{"formula": "TaCl5 on clean Ta(110)", "case": "molecular adsorbate, areal density 0.81 nm⁻²", "xc": "vdW-DF2", "remark": "at best metastable, as a reacted form is lower in r2SCAN+rVV10", "shortest interfacial Ta–Ta bond (adsorbate–surface) [Å]": 2.78}